DFT results

HSE gives the (100) surface of Ag3Cu (P4/nmm) (8.5 Å film) (remark: doubtful: it includes the strain energy of another functional's geometry) a specific surface energy of 0.99 J/m2.